DFT results

Task: estimate the r²SCAN+U+rVV10 result for Cu<sub>2</sub>Si<sub>4</sub>O<sub>9</sub> in P2<sub>1</sub>/c, No. 14.
Answer: density 2.99 g/cm³ and energy above competing phases 60 meV/atom